Within G0W0@r²SCAN, Na$_2$O$_2$ (Immm, No. 71) is found to have a calculated excess of the least direct gap over the band gap by G0W0, before the exciton of 0.29 eV.
dolomite-type MgCd(CO$_3$)$_2$ (R$\bar{3}$, No. 148) was studied in G0W0@r²SCAN, where its calculated excess of the least direct gap over the band gap by G0W0, before the exciton equals 0.79 eV.
Within G0W0@r²SCAN, KMgAlF$_6$ (F$\bar{4}$3m, No. 216) is found to have a calculated excess of the least direct gap over the band gap by G0W0, before the exciton of 0.00 eV.
LiCuO (I4/mmm, No. 139) was studied in G0W0@r²SCAN, where its calculated excess of the least direct gap over the band gap by G0W0, before the exciton equals 0.77 eV.
Within G0W0@r²SCAN, YHBr$_2$ (P6$_3$/mmc, No. 194) is found to have a calculated excess of the least direct gap over the band gap by G0W0, before the exciton of 0.07 eV.
Within G0W0@r²SCAN, YH2Cl (P21/m) is found to have a calculated excess of the least direct gap over the band gap by G0W0, before the exciton of 0.03 eV.
α-NaNH$_2$ was studied in G0W0@r²SCAN, where its calculated excess of the least direct gap over the band gap by G0W0, before the exciton equals 0.00 eV.
LiSrP (P6$_3$/mmc, No. 194) was studied in G0W0@r²SCAN, where its calculated excess of the least direct gap over the band gap by G0W0, before the exciton equals 0.06 eV.
CaSiF6 (calcium fluorosilicate) (R-3, rhombohedral) was studied in G0W0@r²SCAN, where its calculated excess of the least direct gap over the band gap by G0W0, before the exciton equals 0.04 eV.
double perovskite Cs$_2$NaScBr$_6$ was studied in G0W0@r²SCAN, where its calculated excess of the least direct gap over the band gap by G0W0, before the exciton equals 0.00 eV.
Rb2TiO3 (Cmcm) was studied in G0W0@r²SCAN, where its calculated excess of the least direct gap over the band gap by G0W0, before the exciton equals 0.00 eV.
KMg2InCl6 (Pmn21) was studied in G0W0@r²SCAN, where its calculated excess of the least direct gap over the band gap by G0W0, before the exciton equals 0.03 eV.